| crystal | symmetry | theory | result |
|---|---|---|---|
| SnAu3La | Cmcm | DFT-r2SCAN | computed band gap with spin-orbit coupling 0.00 eV |
| Sn6Co4Ba | I-42m | DFT-r2SCAN | electrons per atom (filled shells, Sn 5p) 2.8; band centre from the Fermi level (filled shells, Sn 5p) -3.37 eV |